Formula & Space group & System & Method & Result \\
\hline
KAsF$_6$ & R$\bar{3}$ & lattice parameters set to KPF$_6$ values & r²SCAN & average nearest-neighbor distance 1.868 angstrom; mean distance between the arsenic site and the 6 closest atoms 1.738 angstrom \\
Zr2S & P63/mmc & +1.5% uniaxial strain along [0001], other dimensions held & r²SCAN & average nearest-neighbor distance 2.670 angstrom; min. Zr–1NN distance 2.670 angstrom; maximum first-shell bond length around zirconium 2.670 angstrom \\
Mo$_4$Pt$_3$Cu & Cmm2 & lattice parameters set to Mo$_4$Pt$_3$Ag values & r²SCAN & average nearest-neighbor distance 2.724 angstrom; mean distance between the copper site and the 12 closest atoms 2.784 angstrom \\
KAuI$_2$ & C2/m & lattice parameters set to TlAuI$_2$ values & r²SCAN & average nearest-neighbor distance 2.720 angstrom; mean distance between the potassium site and the 2 closest atoms 3.193 angstrom \\
Sr$_2$NiCuSb$_2$ & P$\bar{6}$m2 & +2.4% biaxial strain parallel to (0001), zero out-of-plane strain & r²SCAN & average nearest-neighbor distance 2.883 angstrom; min. Cu–1NN distance 2.605 angstrom; maximum first-shell bond length around copper 2.605 angstrom \\
Ag2PbSe2Te & Cmc21 & on the lattice of Ag2SnSe2Te & r²SCAN & average nearest-neighbor distance 2.637 angstrom; mean distance between the lead site and the 4 closest atoms 2.773 angstrom \\
Rb$_2$SnTeO$_6$ & R3 & lattice parameters set to K$_2$SnTeO$_6$ values & r²SCAN & average nearest-neighbor distance 2.086 angstrom; mean distance between the rubidium site and the 6 closest atoms 2.747 angstrom \\
MgCd$_2$S$_3$ & Immm & shear strain of +4.5% between the [010] and [001] directions & r²SCAN & average nearest-neighbor distance 2.659 angstrom; min. Mg–1NN distance 2.631 angstrom; maximum first-shell bond length around magnesium 2.692 angstrom \\
AgAl$_2$S$_3$I & Cm & lattice parameters set to AgGa$_2$S$_3$I values & HSE & average nearest-neighbor distance 2.337 angstrom; mean distance between the aluminum site and the 4 closest atoms 2.312 angstrom \\
AuPbBi & F$\bar{4}$3m & lattice parameters set to AuSnBi values & r²SCAN & average nearest-neighbor distance 2.980 angstrom; mean distance between the lead site and the 4 closest atoms 2.980 angstrom \\
CuInSiS4 & I-4 & on the lattice of CuInSiSe4 & r²SCAN & average nearest-neighbor distance 2.261 angstrom; mean distance between the sulfur site and the 3 closest atoms 2.382 angstrom \\
Ti$_2$CoPb & F$\bar{4}$3m & lattice parameters set to Ti$_2$CoAl values & GGA-PBEsol & average nearest-neighbor distance 2.625 angstrom; mean distance between the lead site and the 8 closest atoms 2.625 angstrom \\
V$_4$N$_2$AsSb & P$\bar{6}$m2 & lattice parameters set to Ti$_4$N$_2$AsSb values & r²SCAN & average nearest-neighbor distance 2.255 angstrom; mean distance between the vanadium site and the 3 closest atoms 2.077 angstrom \\
Sr2AuAs & Fm-3m & on the lattice of Ca2AuAs & r²SCAN & average nearest-neighbor distance 3.131 angstrom; mean distance between the strontium site and the 8 closest atoms 3.131 angstrom \\
As$_4$Se$_4$Br$_3$Cl & Cm & lattice parameters set to Sb$_4$Se$_4$Br$_3$Cl values & r2SCAN+D3(BJ) & average nearest-neighbor distance 2.528 angstrom; mean distance between the arsenic site and the 6 closest atoms 2.801 angstrom \\
NaAg$_3$ZrSe$_4$ & P$\bar{4}$3m & +2% biaxial strain parallel to (111), zero out-of-plane strain & r²SCAN & average nearest-neighbor distance 2.656 angstrom; min. Se–1NN distance 2.562 angstrom; maximum first-shell bond length around selenium 2.981 angstrom \\
ZrAg5 & Cmmm & on the lattice of ZrPd5 & r²SCAN & average nearest-neighbor distance 2.782 angstrom; mean distance between the silver site and the 12 closest atoms 2.809 angstrom \\
Ga2 Mg1 N4 Pb1 & I-42m, no. 121 & on the lattice of MgGa2SnN4 & r²SCAN & average nearest-neighbor distance 1.984 angstrom; mean distance between the lead site and the 4 closest atoms 2.149 angstrom \\
Sc$_2$CuIn & P4/mmm & lattice parameters set to Sc$_2$AuIn values & r²SCAN & average nearest-neighbor distance 2.940 angstrom; mean distance between the copper site and the 8 closest atoms 2.862 angstrom \\
LaTeF & P6$_3$/mmc & lattice parameters set to LaSeF values & r²SCAN & average nearest-neighbor distance 2.690 angstrom; mean distance between the tellurium site and the 12 closest atoms 3.193 angstrom \\
BaYZn$_4$ & Immm & lattice parameters set to CaYZn$_4$ values & r²SCAN & average nearest-neighbor distance 2.722 angstrom; mean distance between the barium site and the 12 closest atoms 3.171 angstrom \\
CaGa$_6$ & P4/mmm & lattice parameters set to SrGa$_6$ values & r²SCAN & average nearest-neighbor distance 2.602 angstrom; mean distance between the calcium site and the 16 closest atoms 3.365 angstrom \\
AuAsTe$_4$ & C2/m & +1.5% strain along [100], no Poisson relaxation & GGA-PBEsol & average nearest-neighbor distance 2.837 angstrom; min. Au–1NN distance 2.809 angstrom; maximum first-shell bond length around gold 2.856 angstrom \\
Sr$_2$PdPt & R3m & lattice parameters set to Sr$_2$PdCu values & r²SCAN & average nearest-neighbor distance 2.864 angstrom; mean distance between the platinum site and the 3 closest atoms 2.524 angstrom \\